Calculated properties

RPBE//rev-vdW-DF2 predicts that the step Al(acac)I_ads → Al(acac)_ads + I_ads on the Al/Sc-terminated Al$_3$Sc(111) slab (acac: acetylacetonate) (remark: this method puts whole depositions too far uphill) has a reaction energy relative to isolated adsorbed species, without coadsorbate interactions of -0.57 eV.
rev-vdW-DF2//r²SCAN+rVV10 predicts that the reaction N-H* + MoCl5 → N-MoCl4* + HCl on a-Si$_3$N$_4$ with an areal density of 4.3 per nm² for NH$_2$ and 4.3 per nm² for NH (1.16 nm² of surface per supercell) (remark: not checked against measurements; its edge-sharing tetrahedra may be unusually reactive; one patch of a glass that a learned potential made; the slab has a lower form) has an overall reaction energy, separated reactants to separated products of -0.55 eV and a reaction energy between isolated reactants and isolated products, surface annealed of -0.73 eV.
optB88-vdW//rev-vdW-DF2 predicts that the decomposition CH₃NCHC(CH₂)O* → CH₃NCC(CH₂)O* + H* over Ni-terminated δ-Ni₂Si(100), indexed with b < a < c (remark: not checked against measurements) has a reaction energy relative to isolated adsorbed species, without coadsorbate interactions of 0.81 eV.
PBE0-D3(BJ) on r²SCAN+rVV10 geometries gives the reaction Al-O + NH3 → Al-NH2 + H-O of one molecule with one Al-O bond in amorphous Zr$_2$Al$_2$O$_7$ network (lowest obtained in a survey of bonds of the same type) (remark: the same calculation in r2SCAN+rVV10 missed its lab check on reaction energies; a learned potential made the glass; the search is unsure in glasses with a metal; the attacked bond doesn't fully break) an E(product) − E(empty glass) − E(free molecule) of -0.14 eV.
rev-vdW-DF2 predicts that the reaction Rh(acac)2* + H* → Rh(acac)* + Hacac* on Al/Rh-terminated RhAl(110) (Hacac: acetylacetone (enol), acac: acetylacetonate) (remark: this method puts whole depositions too far uphill) has a reaction energy relative to isolated adsorbed species, without coadsorbate interactions of 0.16 eV.
optB88-vdW//rev-vdW-DF2 predicts that Ir(CH$_2$CHCH$_2$)(CO)$_2$* → Ir(CO)$_2$* + CH$_2$CHCH$_2$* on Si-terminated IrSi(011) (b < a < c) (remark: this method puts whole depositions too far uphill) has a reaction energy relative to isolated adsorbed species, without coadsorbate interactions of -0.76 eV.
rev-vdW-DF2 predicts that the reaction CHC(C)O* + O* → CC(C)O* + OH* on Mo(111) (remark: not checked against measurements) has a reaction energy relative to isolated adsorbed species, without coadsorbate interactions of 1.00 eV.
r²SCAN+rVV10 predicts that the reaction La-O + NH3 → La-NH2 + H-O of one molecule with one La-O bond in amorphous LaAlO$_3$ network (average of 3 typical bonds) (remark: this method missed its lab check on reaction energies; a learned potential made the glass; the search is unsure in glasses with a metal; at some sites the attacked bond doesn't fully break) has an E(product) − E(empty glass) − E(free molecule) of 1.38 eV.
rev-vdW-DF2//r²SCAN+rVV10 predicts that the etch step (*Si)2(*SiF)CF + F2(g) → (*Si)2CF2 + *SiF2 (F2 breaking the C-Si dimer bond; C in place of the reacting Si atom) on Si(100)-(2×1):F with one F per dimer atom (simulation box with 1.18 nm² in-plane area) (remark: not checked against measurements) has a relative energy of the product (separated reactants = 0) of -6.72 eV.
r²SCAN+rVV10//rev-vdW-DF2 gives CH$_3$NCCH$_2$* dissociation into CH$_3$NCCH* + H* on ScSi(010) (Sc/Si termination, c < a < b setting) (remark: not checked against measurements) a reaction energy relative to isolated adsorbed species, without coadsorbate interactions of -0.17 eV.
PBE0-D3(BJ) on r²SCAN+rVV10 geometries gives the reaction Si-C + HCl → Si-Cl + H-C of one molecule with one Si-C bond in hybrid organosilica glass (SiCOH) with CH$_2$ substituted for one in four bridging oxygens (simulation cell Si$_{32}$C$_{16}$O$_{48}$H$_{32}$) (attack on Si bonded to 1 O and 3 C, cleaving one 1.9 Å bond to C that carries 2 H and 2 Si, at 108°, 109° and 117° to that bond, site chosen for low product energy) (remark: the same calculation in r2SCAN+rVV10 missed its lab check on reaction energies; the glass is a bond-switching model) an E(product) − E(empty glass) − E(free molecule) of -1.11 eV.
rev-vdW-DF2 predicts that the reaction Ru(dmbd)(CO)3* → Ru(dmbd)(CO)2* + CO* on Al-terminated RuAl(100) (dmbd: 2,3-dimethylbutadiene) (remark: this method puts whole depositions too far uphill) has a reaction energy relative to isolated adsorbed species, without coadsorbate interactions of -1.06 eV.
r²SCAN+rVV10//rev-vdW-DF2 predicts that the reaction Ru(Cp)* + O* → Ru(cyclo[CCHCHCHCH])* + OH* on Ru(10-15) (remark: this method puts whole depositions too far uphill) has a reaction energy relative to isolated adsorbed species, without coadsorbate interactions of 0.43 eV.
rev-vdW-DF2 gives the dissociation of adsorbed SiCl$_2$CH$_2$CHCH$_2$ into adsorbed CH$_2$CHCH$_2$ and SiCl$_2$ on the Si-terminated NiSi$_2$(111) surface (remark: not checked against measurements) a reaction energy relative to isolated adsorbed species, without coadsorbate interactions of 0.53 eV.
rev-vdW-DF2 predicts that the reaction AlH(CH3)2I* → AlH(CH3)2* + I* on Al-terminated Al3Ta(110) (remark: this method puts whole depositions too far uphill) has a reaction energy relative to isolated adsorbed species, without coadsorbate interactions of -0.37 eV.
optB88-vdW//rev-vdW-DF2 gives Hf(NH)Cl(ads) → HfNCl(ads) + H(ads) on HfN(100) with mixed Hf/N termination (remark: this method puts whole depositions too far uphill; the program warned about an electronic state) a reaction energy relative to isolated adsorbed species, without coadsorbate interactions of 0.36 eV.
rev-vdW-DF2 gives the reaction Ti(NH2)I* → Ti(NH)I* + H* on N/Ti-terminated TiN(100) (remark: this method puts whole depositions too far uphill) a reaction energy relative to isolated adsorbed species, without coadsorbate interactions of 0.66 eV.
optB88-vdW//rev-vdW-DF2 predicts that the reaction Ti(CH3CH(CH3)O)2* → Ti(CH3CH(CH3)O)* + CH3CH(CH3)O* on Si-terminated C49-TiSi2(021) (axes a < c < b) (remark: this method puts whole depositions too far uphill; the surface itself rearranges) has a reaction energy relative to isolated adsorbed species, without coadsorbate interactions of -0.13 eV.
rev-vdW-DF2//r²SCAN+rVV10 gives the reaction Ru(C6H6)(chd·H)* + H2 → RuH(C6H6)* + chd·H2 on methylated amorphous SiO2 (a model of SiOCH), with 2.8 Si-CH3 and 1.4 OH per nm², carrying the product of O-H* + Ru(C6H6)(chd) → O-Ru(C6H6)(chd·H)* (1.45 nm² cell) (remark: not checked against measurements; one patch of a glass that a learned potential made; the slab may have a lower form) a ΔE, separated reactants → adsorbed products of -0.45 eV, an overall reaction energy, separated reactants to separated products of 0.86 eV, a reaction energy between isolated reactants and isolated products, surface annealed of 0.67 eV and a ΔE$_{des}$ (gaseous product) of 1.31 eV.
rev-vdW-DF2 gives HCN* → CN* + H* on the Si-terminated NbSi$_2$(10$\bar{1}$2) surface (remark: not checked against measurements) a reaction energy relative to isolated adsorbed species, without coadsorbate interactions of 0.34 eV.
r²SCAN+rVV10 predicts that the reaction C11H19O2* + H2O → Hthd + OH* at a full inhibitor layer of 2,2,6,6-tetramethyl-3,5-heptanedione (enol) (bound by Hthd → C11H19O2* + ½ H2; 1.3 per nm²) on bare (110) face of tungsten (1.48 nm² of surface per supercell) (remark: this method missed its lab check on layers' densities and losses) has a ΔE, separated reactants → adsorbed products of -0.15 eV, an overall reaction energy, separated reactants to separated products of 2.76 eV, a reaction energy between isolated reactants and isolated products, surface annealed of 2.34 eV and a ΔE$_{des}$ (gaseous product) of 2.90 eV.
optB88-vdW//rev-vdW-DF2 gives the reaction CH3CH2CH2* → CH3CHCH2* + H* on Si-terminated TaSi2(10-12) (remark: not checked against measurements) a reaction energy relative to isolated adsorbed species, without coadsorbate interactions of 0.31 eV.
rev-vdW-DF2 predicts that the reaction Co(iPr-dad)* → Co(CH3CH(CH3)NCHCNCH(CH3)CH3)* + H* on Si-terminated CoSi2(111) (iPr-dad: 1,4-diisopropyl-1,4-diazabutadiene) (remark: this method puts whole depositions too far uphill) has a reaction energy relative to isolated adsorbed species, without coadsorbate interactions of -0.28 eV.
RPBE//rev-vdW-DF2 predicts that the dissociation of adsorbed CH$_2$NH into adsorbed CH$_2$ and NH on the Si-terminated Mo$_3$Si(110) surface (remark: not checked against measurements) has a reaction energy relative to isolated adsorbed species, without coadsorbate interactions of -0.12 eV.
RPBE//rev-vdW-DF2 predicts that scission of IrH* into Ir* and H* on an IrAl(110) surface exposing both Al and Ir (remark: this method puts whole depositions too far uphill) has a reaction energy relative to isolated adsorbed species, without coadsorbate interactions of -0.11 eV.
RPBE//rev-vdW-DF2 predicts that CCH$_2$CH$_2$CCCHCHC* → CCH$_2$CH$_2$C* + CCHCHC* on Ir(111) precovered with 5.8 O atoms/nm² (slab area 1.03 × 10⁻¹⁴ cm² per cell) (remark: not checked against measurements; the layer rearranges into a higher form than its reference, and a lower one may exist) has a reaction energy relative to isolated adsorbed species, without coadsorbate interactions of -0.04 eV.
optB88-vdW//rev-vdW-DF2 predicts that the elementary step CH$_3$NC(CH$_3$)NCH$_2$* + O* → CH$_3$NC(CH$_3$)NCH* + OH* on Rh(111) (remark: not checked against measurements) has a reaction energy relative to isolated adsorbed species, without coadsorbate interactions of 0.33 eV.
r²SCAN+rVV10 predicts that the reaction N-H* + SiCl4 → N-SiCl3* + HCl on NH$_2$/OH/NH-terminated amorphous Si$_2$N$_2$O (1.7, 3.4 and 3.4 groups/nm², respectively) (1.18 nm² of surface per supercell) (remark: not checked against measurements; its edge-sharing tetrahedra may be unusually reactive; one patch of a glass that a learned potential made; the adsorbed by-product has given its proton to another atom; the slab has a lower form) has a ΔE, separated reactants → adsorbed products of -0.96 eV and a ΔE$_{des}$ (gaseous product) of 0.85 eV.
rev-vdW-DF2 gives the elementary step CH$_2$C(O)CHC(C)O* + * → CH$_2$C(O)CHCO* + C* on Co(0001) (remark: not checked against measurements) a reaction energy relative to isolated adsorbed species, without coadsorbate interactions of 0.25 eV.
HSE06-D3(BJ)//r²SCAN+rVV10 predicts that the reaction [C6H6N]* + MoCl5 → Cl* + [C6H6N]MoCl4 at a full inhibitor layer of aniline (bound by aniline + OH* → C6H6N* + H2O; 3.9 per nm²), less one molecule per cell, on amorphous Ta$_2$O$_5$ film surface with an areal OH density of 4.7/nm² (1.27 nm² of surface per supercell) (remark: not checked against measurements; one patch of a glass that a learned potential made; the separated products may be too high; the slab has a lower form) has an overall reaction energy, separated reactants to separated products of -0.23 eV.
r²SCAN+rVV10 predicts that the reaction Hf(NO3)4 → Hf(NO3)3* + NO3* on Cu native-oxide surrogate, Cu$_2$O(100) with 5.6 bridging OH per square nanometer (1.43 nm² of surface per supercell) (remark: not checked against measurements) has a ΔE, separated reactants → adsorbed products, annealed surface of -1.82 eV.
HSE06-D3(BJ)//r²SCAN+rVV10 gives the reaction Te (adatom) + Si (top layer) → Te (top layer) + Si (adatom) (an adatom's exchange into the top layer) on clean Si(001)-(2×1) under −1.5% biaxial strain (slab model with a 2.29 nm² lateral cell) (remark: not checked against measurements) an energy of reaction of 0.76 eV.